Computed values

| Compound | Space group | System | Theory | Remark | Electronic permittivity | lab value |
|---|---|---|---|---|---|---|
| zabuyelite (Li2CO3) | No. 15 | - | PBE0 | - | 2.27 | - |
| orthorhombic CuGeO3 | Pmma | on the r2SCAN+D3 structure | HSE06 hybrid DFT | on the structure from r²SCAN+D3 | 3.47 | electronic permittivity 3 (along y, axis labelled y in source) |
| zircon-type VYO4 | - | - | PBE0 | - | 3.73 | - |
| francisite (BiCu3O8Se2Cl) | - | after r2SCAN+rVV10 structural relaxation | r2SCAN+rVV10 with independent particles and HSE06's gap | - | 4.01 | - |
| ZnLa2BaO5 | No. 140 | using r2SCAN+D4 cell and atomic positions | r2SCAN meta-GGA | - | 4.46 | - |
| BaDy2CuO5 | Pnma | - | DFT (PBE) | - | 6.46 | - |
| monoclinic Ti2La2O7 | - | - | PBE0 | - | 4.69 | - |
| langasite-type TaGa3Sr3Si2O14 | - | - | r2SCAN meta-GGA | - | 3.23 | - |
| euclase (BeAlSiO5H) | - | - | HSE06 hybrid DFT | - | 2.70 | - |
| CaSnSiO5 | C2/c | - | r2SCAN0 | - | 2.96 | - |
| LiI | No. 225 | - | HSE06 hybrid DFT | - | 3.87 | electronic permittivity 3.89 (low temperature) |
| hexagonal InYO3 | No. 185 | - | BLYP | - | 4.43 | - |